DFT results

SnSi2 (I-4m2); GW (G0W0 from r2SCAN); calculated smallest direct gap: 0.804 eV
tetragonal PdGa$_{2}$ (#140); PBEsol; density: 8.449 g/cm³; mean distance to the nearest neighbour: 2.630 Å; lattice constant a: 5.987 Å; lattice constant c: 5.393 Å; mean distance from the Ga site to its 15 nearest neighbours: 3.023 Å
hexagonal ScPtSn (#186); r2SCAN; phonon-limited resistivity at 300 K: 36.9 μΩ cm
orthorhombic ordered InAs$_{0.4}$Sb$_{0.6}$ (#44), -3% biaxial strain in the (001) plane; PET-OMat-S (machine-learned potential); energy relative to the unstrained cell: 10.81 meV/atom; mean in-plane stress, positive in tension: -1.789 GPa
tetragonal ZrNi$_{6}$Al (#123), at 4 GPa; EAM (force field); lowest optical phonon at the zone centre (negative if imaginary): 123.9 cm⁻¹
high-temperature hexagonal barium aluminum oxide, -0.75% uniaxial strain along [1-100]; PET-MAD-S 1.6+D3(BJ) (machine-learned potential); energy relative to the unstrained cell: 0.292 meV/atom; uniaxial stress, positive in tension: -0.857 GPa
TiIrCdAl (F-43m); rVV10 (remark: doubtful: the gap is so narrow that the bands may be inverted); electron effective mass: 1.60 electron masses
tetragonal Ga$_{3}$NAs$_{2}$ (#119), +1.5% biaxial strain in the (001) plane, other dimensions held; MS-PBEl; energy relative to the unstrained cell: 4.925 meV/atom; mean in-plane stress, positive in tension: 2.391 GPa
monoclinic SnHgZn$_{3}$S$_{3}$Te$_{2}$ (#8); MACE-MPA-0+D3(BJ) (machine-learned potential); lowest optical phonon at the zone centre (negative if imaginary): 21.67 cm⁻¹
Be5Sc (P6/mmm); PBEsol+SOC; volume: 10.2 Å³ per atom
TaCoRh (C2/m); r2SCAN; formation energy: -0.30 eV per atom
tetragonal B$_{2}$PAs (#122); HSE06; calculated smallest direct gap: 2.081 eV
In2BiSbS6 (Pmn21), -0.75% biaxial strain in the (100) plane; PBEsol+D3(BJ); calculated smallest direct gap: 1.536 eV
inverse perovskite La$_{3}$InN; r2SCAN; bulk modulus: 70 GPa
tetragonal AgAl$_{3}$As$_{2}$Se$_{2}$ (#115); r2SCAN+D4; calculated smallest direct gap: 1.696 eV
CsLiTeBr6 (P312); PBEsol; electron effective mass: 1.69 electron masses